Calculated properties

crystal, space group, system, theory, remark, result, expt.
Al3PAs2, "I-4m2, tetragonal", uniaxial [100] strain of +1.5%, PBE+D3(BJ), -, cell volume per atom 22 Å³/atom, -
LaScO3, "P2/m, monoclinic", -, PBEsol, -, incompressibility 125 GPa, -
rutile-type IrO2, -, uniaxial [110] strain of -2%, PET-OMat-S (machine-learned potential), without LO-TO splitting, highest-frequency Γ mode without LO–TO splitting 762 cm⁻¹, "unstrained IrO2 (rutile, P42/mnm): highest zone-centre phonon = 752 cm⁻¹ (A1g, highest of Raman-active modes only, Raman scattering)"
MoNbN2, P3m1, -, MACE-MPA-0 (machine-learned potential), without LO-TO splitting, highest-frequency Γ mode without LO–TO splitting 477 cm⁻¹, -